First-principles data

Task: estimate the DFT-r2SCAN result for the (112) facet of TmZnSn2 (P4/nmm) (outermost layer Sn, subsurface Tm2Zn2Sn2).
Answer: Δz of surface Sn (positive away from the slab center) 0.12 Å

Task: estimate the DFT-r2SCAN result for the (001) facet of CaYCuS3 (Cmcm) (outermost layer half a plane of CaCuS, subsurface S).
Answer: Δz of surface Ca (positive away from the slab center) -0.80 Å, Δz of surface S (positive away from the slab center) -0.01 Å and Δz of surface Cu (positive away from the slab center) -0.33 Å

Q: What does r2SCAN+rVV10 give for the (100) facet of MnGeS4 (C2/m) (outermost layer 2 S, subsurface MnGe)?
A: The Δz of surface S (positive away from the slab center) is 0.01 Å.

Q: What does DFT-r2SCAN give for the (31-1) surface of Y2Hf2N3 (C2/m) (ending in Hf over Y2N3)?
A: The Δz of surface Hf (positive away from the slab center) is -0.15 Å.

Q: What does DFT-r2SCAN give for the (001) facet of HoCuS2 (Pnma) (outermost layer Cu, subsurface half a plane of S and 2 Ho)?
A: The Δz of surface Cu (positive away from the slab center) is -0.36 Å.

Task: estimate the DFT-r2SCAN result for the (0001) surface of Ba2NF (R-3m) (ending in half a plane of F over Ba).
Answer: Δz of surface F (positive away from the slab center) -0.49 Å

Task: estimate the DFT-r2SCAN result for the (001) surface of CoNi7Si8 (P-1) (ending in Ni4Si4 over CoNi3Si4).
Answer: Δz of surface Si (positive away from the slab center) -0.10 Å and Δz of surface Ni (positive away from the slab center) -0.16 Å

Q: What does r2SCAN+rVV10 give for the (100) surface of CaYAuTe3 (P21/m) (ending in Te over Au)?
A: The Δz of surface Te (positive away from the slab center) is 0.18 Å.

Q: What does DFT-r2SCAN give for the (001) surface of GeS2 (I-42d) (ending in half a plane of Ge over 2 S)?
A: The Δz of surface Ge (positive away from the slab center) is -0.84 Å.

Task: estimate the r2SCAN+rVV10 result for the (001) facet of TeO3 (C2/m) (outermost layer 3 O, subsurface 2 Te).
Answer: Δz of surface O (positive away from the slab center) 0.01 Å

Q: What does r2SCAN+rVV10 give for the (010) facet of C14H16CdN2O6S (C2/c) (outermost layer 2 H (out of H2S), subsurface 2 C (out of C6H4O4), 2 H, half a plane of C, 2 H, C4H4O4 (out of C6H4O4), S (out of H2S) and C2N2)?
A: The Δz of surface H (positive away from the slab center) is -0.04 Å.

Task: estimate the DFT-r2SCAN result for the (0001) facet of TiMn2 Laves phase (outermost layer half a plane of Mn, subsurface Ti).
Answer: Δz of surface Mn (positive away from the slab center) 0.05 Å

Task: estimate the r2SCAN+rVV10 result for the (0001) facet of Mn3TeS8 (R-3m) (outermost layer 4 S, subsurface Mn3Te).
Answer: Δz of surface S (positive away from the slab center) 0.01 Å

Q: What does DFT-r2SCAN give for the (100) facet of Ti2NiP5 (Pnma) (outermost layer P, subsurface P and TiNi)?
A: The Δz of surface P (positive away from the slab center) is -0.74 Å.

Task: estimate the r2SCAN+rVV10 result for the (10-14) surface of RbTbS2 (R-3m) (ending in S over RbTb).
Answer: Δz of surface S (positive away from the slab center) -0.02 Å

Task: estimate the DFT-r2SCAN result for the (100) facet of face-centered cubic Co (outermost layer Co, subsurface Co).
Answer: Δz of surface Co (positive away from the slab center) -0.06 Å

Task: estimate the DFT-r2SCAN result for the (10-10) facet of Y3Ir2PdSn3 (P-62m) (outermost layer half a plane of YPdSn, subsurface Sn).
Answer: Δz of surface Y (positive away from the slab center) -0.31 Å, Δz of surface Sn (positive away from the slab center) 0.13 Å and Δz of surface Pd (positive away from the slab center) -0.22 Å

Q: What does DFT-r2SCAN give for the (100) facet of La3SbO7 (Cmcm) (outermost layer La, subsurface 3 O)?
A: The Δz of surface La (positive away from the slab center) is -0.30 Å.

Q: What does DFT-r2SCAN give for the (010) facet of Ca2CuGe2 (C2/m) (outermost layer Ca2CuGe2, subsurface Ca2CuGe2)?
A: The Δz of surface Cu (positive away from the slab center) is -0.25 Å, the Δz of surface Ge (positive away from the slab center) is -0.01 Å and the Δz of surface Ca (positive away from the slab center) is 0.00 Å.

Task: estimate the DFT-r2SCAN result for the (101) surface of In2IrO6 (P42/mnm) (ending in InO over O).
Answer: Δz of surface In (positive away from the slab center) -0.33 Å and Δz of surface O (positive away from the slab center) -0.02 Å

Task: estimate the DFT-r2SCAN result for the (10-1) facet of K4Na2Si6O15 (C2/c) (outermost layer K, subsurface K, Na, O, O, O and Si).
Answer: Δz of surface K (positive away from the slab center) -0.52 Å

Task: estimate the DFT-r2SCAN result for the (010) facet of SrLaGa3 (Cmcm) (outermost layer Sr, subsurface Ga).
Answer: Δz of surface Sr (positive away from the slab center) 0.00 Å

Q: What does DFT-r2SCAN give for the (100) facet of Co2NbGa (Fm-3m) (outermost layer half a plane of Co, subsurface NbGa)?
A: The Δz of surface Co (positive away from the slab center) is -0.24 Å.

Task: estimate the r2SCAN+rVV10 result for the (10-1) surface of Zr2TiTe6 (C2/m) (ending in Te over Zr).
Answer: Δz of surface Te (positive away from the slab center) -0.07 Å

Q: What does r2SCAN+rVV10 give for the (100) facet of RbB5O6(OH)4·2H2O (Aea2) (outermost layer H, subsurface O, O (out of O2H), OH (out of O2H), B, B and O)?
A: The Δz of surface H (positive away from the slab center) is -0.05 Å.

Q: What does r2SCAN+rVV10 give for the (0001) facet of SrCuSb (P6_3/mmc) (outermost layer half a plane of Sr, subsurface CuSb)?
A: The Δz of surface Sr (positive away from the slab center) is -0.35 Å.

Task: estimate the r2SCAN+rVV10 result for the (11-20) facet of MgZnSe2 (P3m1) (outermost layer MgZnSe2, subsurface MgZnSe2).
Answer: Δz of surface Mg (positive away from the slab center) -0.30 Å and Δz of surface Zn (positive away from the slab center) -0.56 Å

Task: estimate the r2SCAN+U result for the (10-10) facet of MgZnMnF6 (P-31c) (outermost layer half a plane of Mn2F4, subsurface MgZnF4).
Answer: Δz of surface F (positive away from the slab center) -0.04 Å and Δz of surface Mn (positive away from the slab center) -0.36 Å

Q: What does DFT-r2SCAN give for the (100) surface of HfRh (Pm-3m) (ending in half a plane of Rh over Hf)?
A: The Δz of surface Rh (positive away from the slab center) is -0.31 Å.

Q: What does DFT-r2SCAN give for the (001) facet of Ba2UO2(PO4)2 (C2/m) (outermost layer O, subsurface O and Ba)?
A: The Δz of surface O (positive away from the slab center) is -0.01 Å.

Task: estimate the DFT-r2SCAN result for the (01-11) surface of Ag2InGaO4 (P-3m1) (ending in half a plane of Ga over O).
Answer: Δz of surface Ga (positive away from the slab center) -0.97 Å

Q: What does DFT-r2SCAN give for the (01-12) facet of Ba2MgC6O6N6 (R-3) (outermost layer O (out of CO), subsurface Ba, C (out of CO) and N)?
A: The Δz of surface O (positive away from the slab center) is 0.08 Å.